With r2SCAN+rVV10, we obtain for Cs2Nd2PaSe6 (space group C2/m) a site moments without 4f moments (Pa) of 0.96 μB.